Calculated properties

| Compound | Space group | Case | Method | Result |
|---|---|---|---|---|
| monoclinic BaIn2Al2 | C2/m, #12 | spin-unpolarized | DFT (r2SCAN) | V/N 26.8 Å^3/atom |
| triclinic Sr2La2MgTi3O12 | P1, #1 | - | Boltzmann equation in r²SCAN | off-diagonal fraction κOD/κL at 300 K (BTE, r2SCAN) 42.14 %; κL,max/κL,min at 300 K (r2SCAN, BTE) 1.20; lattice thermal conductivity along the least conductive direction at 300 K (BTE, r2SCAN) 2.16 W m⁻¹ K⁻¹; average relative linewidth ⟨Γ/ω⟩ at 300 K from the r2SCAN phonon Boltzmann equation 4.50 %; κl,avg at T = 300 K (r²SCAN) 2.38 W m⁻¹ K⁻¹ |